DFT results

When Pb₂Sn₂Se₂TeS in No. 25 is calculated with r2SCAN meta-GGA, the average distance from S to its 6 nearest neighbors is 3.048 Å.
We ran r2SCAN meta-GGA on Sr₃CaS₂O₂ in No. 65 and found that its average distance from S to its 6 nearest neighbors is 2.809 Å.
When Mg4GeSe2S3 in Cm is calculated with DFT (PBEsol), the average distance from S to its 6 nearest neighbors is 2.643 Å and the average distance from Se to its 6 nearest neighbors is 2.707 Å.
When Hf3Te2SH3Br3 in Cm is calculated with r²SCAN+D3(BJ), the average distance from S to its 6 nearest neighbors is 2.586 Å and the average distance from Te to its 6 nearest neighbors is 2.880 Å.
When Sr₅S₄Se in No. 12 is calculated with DFT (PBEsol), the average distance from S to its 6 nearest neighbors is 2.996 Å.
We ran r2SCAN meta-GGA on Ba₃Ca₃Se₅S in No. 8 and found that its average distance from S to its 6 nearest neighbors is 3.082 Å and its average distance from Se to its 6 nearest neighbors is 3.142 Å.
When Pb₂Sn₂S₃Te in No. 8 is calculated with HSE06 hybrid DFT, the average distance from S to its 6 nearest neighbors is 3.009 Å.